Calculations on MnHg2S3 (I-4m2) ((100) biaxial strain, ε = +1%) with PBEsol yield a net magnetic moment μ of 0.0 Bohr magnetons per atom.
Calculations on VPtTe4 (P2/m) ((001) biaxial strain, ε = +2%) with LDA yield a net magnetic moment μ of 0.3 Bohr magnetons per atom.
Calculations on Na2TiCr2O7 (Fmmm) with r2SCAN yield a net magnetic moment μ of 0.3 Bohr magnetons per atom.
Calculations on Fe2CuNi (P3m1) with LAK yield a net magnetic moment μ of 1.6 Bohr magnetons per atom.